First-principles data

When the first transition state in the aqueous cleavage of the Si-N bond of SiCl(OH)2-NHSiH3 (a cluster model of nitride with leftover Cl) by H2PO4⁻ (3 further explicit waters, etchant at 1 mol/L, associative path; at this point: Si-O forms) is calculated with ωB97M-V/SMD//B3LYP-D4, the Si-N Wiberg bond order (bond to the leaving group) is 0.78, the IAO-derived charge of the silicon center is 1.71 e, the IAO-derived partial atomic charge on the N being displaced is -1.19 e and the WBI(Si–O, forming) is 0.19.

We ran ωB97M-V/SMD//B3LYP-D4 on the initial intermediate in the aqueous NH3-mediated hydrolysis of the Si-N linkage in Si(NH2)F2-N(SiH3)2 (a molecular model of silicon nitride) (3 further explicit waters, etchant at 1 mol/L, associative path; at this point: adduct) and found that its Si-N Wiberg bond order (bond to the leaving group) is 0.72, its IAO-derived charge of the silicon center is 1.87 e, its IAO-derived partial atomic charge on the N being displaced is -1.33 e and its new-bond Si–O Wiberg index is 0.40.

We ran ωB97M-V/SMD//B3LYP-D4 on the fifth transition state in the aqueous cleavage of the Si-N bond of Si(NH2)3-NHSi(OH)3 (a cluster model of silicon nitride) by HF with H3O⁺ (3 further explicit waters, etchant at 1 mol/L, its parts already together, associative path; at this point: H transfer) and found that its Si-N Wiberg bond order (bond to the leaving group) is 0.54, its IAO-derived charge of the silicon center is 1.79 e and its IAO-derived partial atomic charge on the N being displaced is -1.04 e.

When the second transition state of water-phase Si-N scission in the silicon nitride model Si(NHSiH3)(NH2)2-NH2 by a H3PO4/H3O⁺ etchant (3 further explicit waters, etchant at 1 mol/L, its parts already together, associative path; at this point: Si-N breaks) is calculated with ωB97M-V/SMD//B3LYP-D4, the Si-N Wiberg bond order (bond to the leaving group) is 0.09, the IAO-derived charge of the silicon center is 1.82 e and the IAO-derived partial atomic charge on the N being displaced is -0.87 e.

When TS1 for cleavage of the Si–N bond of Si(NH2)2(OH)–NHSiH3 (silicon nitride cluster model) by aqueous H3PO4 (2 further explicit waters, etchant at 1 mol/L, associative path; at this point: Si-O forms and H transfer) is calculated with ωB97M-V/SMD//B3LYP-D4, the Si-N Wiberg bond order (bond to the leaving group) is 0.86, the IAO-derived charge of the silicon center is 1.81 e, the IAO-derived partial atomic charge on the N being displaced is -1.17 e and the WBI(Si–O, forming) is 0.15.

We ran ωB97M-V/SMD//B3LYP-D4 on the second intermediate in the aqueous cleavage of the Si-N bond of Si(NH2)(OH)2-NHSiH3 (a cluster model of silicon nitride) by OH⁻ with N(CH3)4⁺ (3 further explicit waters, etchant at 1 mol/L, its parts already together, associative path; at this point: adduct) and found that its Si-N Wiberg bond order (bond to the leaving group) is 0.72, its IAO-derived charge of the silicon center is 1.77 e and its IAO-derived partial atomic charge on the N being displaced is -1.18 e.

We ran ωB97M-V/SMD//B3LYP-D4 on TS1 for Si-N cleavage of SiF3-NHSi(CH3)3 (SiCN cluster model) by aqueous F⁻ (3 further explicit waters, etchant at 1 mol/L, associative path; at this point: Si-F forms) and found that its Si-N Wiberg bond order (bond to the leaving group) is 0.89, its IAO-derived charge of the silicon center is 2.05 e and its IAO-derived partial atomic charge on the N being displaced is -1.20 e.

We ran ωB97M-V/SMD//B3LYP-D4 on silicon nitride cluster Si(NH2)2(OH)-NHSiH3, first transition state of aqueous Si-N bond cleavage by water (no further explicit waters, etchant at 1 mol/L, associative path; at this point: Si-O forms and H transfer) and found that its Si-N Wiberg bond order (bond to the leaving group) is 0.77, its IAO-derived charge of the silicon center is 1.80 e, its IAO-derived partial atomic charge on the N being displaced is -1.21 e and its WBI(Si–O, forming) is 0.15.

When the eighth transition state in the aqueous cleavage of the Si-N bond of SiF2-NH in the ring SiF2NH(SiH2NH)3 (a cluster model of silicon nitride) by water (helped by H3PO4) (3 further explicit waters, etchant at 1 mol/L, associative path; at this point: H transfer) is calculated with ωB97M-V/SMD//B3LYP-D4, the Si-N Wiberg bond order (bond to the leaving group) is 0.56, the IAO-derived charge of the silicon center is 1.91 e and the IAO-derived partial atomic charge on the N being displaced is -0.97 e.

We ran ωB97M-V/SMD//B3LYP-D4 on the third intermediate of the F⁻ wet etch step cutting the Si-N bond of the SiCN cluster SiF3-N(CH3)2 (3 further explicit waters, etchant at 1 mol/L, associative path; at this point: adduct) and found that its Si-N Wiberg bond order (bond to the leaving group) is 0.39, its IAO-derived charge of the silicon center is 1.95 e, its IAO-derived partial atomic charge on the N being displaced is -0.47 e and its new-bond Si–O Wiberg index is 0.57.

When the second transition state in the aqueous cleavage of the Si-N bond of SiF2-NH in the ring SiF2NH(SiH2NH)3 (a cluster model of silicon nitride) by water (3 further explicit waters, in pure water, associative path; at this point: H transfer) is calculated with ωB97M-V/SMD//B3LYP-D4, the Si-N Wiberg bond order (bond to the leaving group) is 0.76, the IAO-derived charge of the silicon center is 1.87 e and the IAO-derived partial atomic charge on the N being displaced is -1.18 e.

We ran ωB97M-V/SMD//B3LYP-D4 on the third intermediate in the aqueous cleavage of the Si-N bond of Si(NH2)(OH)2-NH2 (a cluster model of silicon nitride) by two HF (3 further explicit waters, etchant at 1 mol/L, its parts already together, associative path; at this point: adduct) and found that its Si-N Wiberg bond order (bond to the leaving group) is 0.44, its IAO-derived charge of the silicon center is 1.89 e and its IAO-derived partial atomic charge on the N being displaced is -0.76 e.

When the second intermediate in the aqueous cleavage of the Si-N bond of SiF3-N(CH3)SiH3 (a cluster model of SiCN) by HF with H3O⁺ (3 further explicit waters, etchant at 1 mol/L, its parts already together, associative path; at this point: adduct) is calculated with ωB97M-V/SMD//B3LYP-D4, the Si-N Wiberg bond order (bond to the leaving group) is 0.47, the IAO-derived charge of the silicon center is 2.05 e and the IAO-derived partial atomic charge on the N being displaced is -0.80 e.

We ran ωB97M-V/SMD//B3LYP-D4 on TS1 for cleavage of the Si–N bond of SiF3–N(SiH3)2 (silicon nitride cluster model) by aqueous HF (4 further explicit waters, etchant at 1 mol/L, associative path; at this point: Si-F forms and H transfer) and found that its Si-N Wiberg bond order (bond to the leaving group) is 0.82, its IAO-derived charge of the silicon center is 2.04 e, its IAO-derived partial atomic charge on the N being displaced is -1.35 e and its WBI(Si–F, forming) is 0.10.

We ran ωB97M-V/SMD//B3LYP-D4 on the first intermediate in the aqueous cleavage of the Si-N bond of Si(NH2)(OH)2-NH2 (a cluster model of silicon nitride) by HO2⁻ (keeping its O-O bond) (3 further explicit waters, etchant at 1 mol/L, associative path; at this point: adduct) and found that its Si-N Wiberg bond order (bond to the leaving group) is 0.71, its IAO-derived charge of the silicon center is 1.78 e and its IAO-derived partial atomic charge on the N being displaced is -1.00 e.

We ran ωB97M-V/SMD//B3LYP-D4 on the sixth transition state in the aqueous cleavage of the Si-N bond of Si(NH2)2(OH)-NHSiH3 (a cluster model of silicon nitride) by acid hydrolysis with H3O⁺ (4 further explicit waters, etchant at 1 mol/L, associative path; at this point: Si-N breaks) and found that its Si-N Wiberg bond order (bond to the leaving group) is 0.07, its IAO-derived charge of the silicon center is 1.83 e and its IAO-derived partial atomic charge on the N being displaced is -1.01 e.